We ran TASK on C at an interstitial site near the interface between (1-100)-oriented 4H-SiC and its SiO2 overlayer (0.9 Å into the 4H-SiC from interface 1, bonded to 3 C at charge +2, bonded to 3 C + 1 Si at charge -2) (remark: one site in one model; includes a wider rearrangement of the stack; the defect moves or rebonds away from this site; the same calculation in HSE06 missed its lab check) and found that its +2/+1 trap level above the valence band edge of 4H-SiC is 0.21 eV, its +1/0 trap level above the valence band edge of 4H-SiC is 1.55 eV and its 0/-1 trap level above the valence band edge of 4H-SiC is 2.68 eV.